Formula & Symmetry & Case & Functional & Remark & Result & experiment \\
\hline
Cs2HfMgBr6 & P-3m1 & - & PET-OMat-S (machine-learned potential) & - & min. optical phonon freq. at Γ (imag. as negative) -42.53 cm^-1 & - \\
Al$_{4}$Se$_{3}$S & P3m1 & - & MACE-MPA-0+D3(BJ) (machine-learned potential) & - & min. optical phonon freq. at Γ (imag. as negative) 25.61 cm^-1 & - \\
wolframite-type GaTaO$_{4}$ & - & - & MACE-MPA-0 (machine-learned potential) & - & min. optical phonon freq. at Γ (imag. as negative) 106.8 cm^-1 & - \\
body-centered tetragonal ZnO & - & - & PBE & - & min. optical phonon freq. at Γ (imag. as negative) 54.35 cm^-1 & - \\
WPt & P4/mmm & -4.5% uniaxial strain along [110] & PET-OMat-S (machine-learned potential) & - & min. optical phonon freq. at Γ (imag. as negative) 80.13 cm^-1 & - \\
Pb2GeSiO8 & Cmm2 & on the lattice of Sn2GeSiO8 & PBEsol & - & min. optical phonon freq. at Γ (imag. as negative) -78.41 cm^-1 & - \\
wurtzite AlN & P63mc & - & PBEsol & - & min. optical phonon freq. at Γ (imag. as negative) 234.4 cm^-1; ε$_{∞}$ (isotropic average) 4.581 & electronic permittivity 4.6 \\
MnPS$_{3}$ & C2/m & - & rVV10 & not the ground state & min. optical phonon freq. at Γ (imag. as negative) 56.74 cm^-1 & - \\
Ge$_{3}$C & P2$_{1}$/m & - & PBE & - & min. optical phonon freq. at Γ (imag. as negative) -602.9 cm^-1 & - \\
K2PtH4 & I4/mmm & -2.4% uniaxial strain along [100], other dimensions held & PBEsol & - & min. optical phonon freq. at Γ (imag. as negative) 94.07 cm^-1; ε$_{∞}$ (isotropic average) 2.999; long-wavelength index of refraction (isotropic average) 1.732 & - \\
GaAlAs$_{2}$ & P3m1 & +1% (0001) biaxial strain & AM05 & - & min. optical phonon freq. at Γ (imag. as negative) 63.58 cm^-1 & - \\
TiW$_{4}$ & R$\bar{3}$m & - & PBE & - & min. optical phonon freq. at Γ (imag. as negative) 154.7 cm^-1 & - \\
In$_{4}$AsN$_{3}$ & P$\bar{4}$3m & uniaxial strain ∥ [111]: +0.75% & GFN1-xTB (tight binding) & - & min. optical phonon freq. at Γ (imag. as negative) 47.66 cm^-1 & - \\
SnPtSe$_{4}$ & - & two-dimensional (2D) nanosheet, +2% in-plane biaxial strain & PET-OMAD-S (machine-learned potential) & - & min. optical phonon freq. at Γ (imag. as negative) 71.48 cm^-1 & - \\
Mn$_{3}$Co$_{3}$Ni$_{4}$ & P4mm & - & MEAM (force field) & - & min. optical phonon freq. at Γ (imag. as negative) 55.49 cm^-1 & - \\
In$_{4}$TeSe$_{2}$S & P3m1 & - & PET-OMat-S+D3(BJ) (machine-learned potential) & - & min. optical phonon freq. at Γ (imag. as negative) 18.23 cm^-1 & - \\
Co$_{3}$Pd & R$\bar{3}$m & - & EAM (force field) & - & min. optical phonon freq. at Γ (imag. as negative) 77.21 cm^-1 & - \\
WMoPt2 & Pmm2 & - & EAM (force field) & - & min. optical phonon freq. at Γ (imag. as negative) 11.98 cm^-1 & - \\
Li$_{2}$TaNbO$_{6}$ & C2 & - & SevenNet-l3i5+D3(BJ) (machine-learned potential) & - & min. optical phonon freq. at Γ (imag. as negative) 35.26 cm^-1 & - \\
wurtzite AlSb & P63mc & - & PBE & - & min. optical phonon freq. at Γ (imag. as negative) 47.21 cm^-1 & - \\
Zn$_{3}$S$_{2}$Te & I$\bar{4}$m2 & -1.5% (001) biaxial strain & PBE & - & min. optical phonon freq. at Γ (imag. as negative) 59.00 cm^-1 & - \\
Ba$_{3}$HfSn$_{2}$O$_{9}$ & P4/mmm & - & SevenNet-0+D3(BJ) (machine-learned potential) & - & min. optical phonon freq. at Γ (imag. as negative) 71.67 cm^-1 & - \\
Ba$_{2}$HfO$_{4}$ & I4/mmm & - & PBE & - & min. optical phonon freq. at Γ (imag. as negative) 82.83 cm^-1; ε$_{∞}$ (isotropic average) 4.360; long-wavelength index of refraction (isotropic average) 2.088; Δn (n$_{e}$ − n$_{o}$) 0.024 & - \\
Cs$_{2}$AgScCl$_{6}$ & P4/mmm & - & PET-MAD-S 1.6 (machine-learned potential) & - & min. optical phonon freq. at Γ (imag. as negative) 37.39 cm^-1 & - \\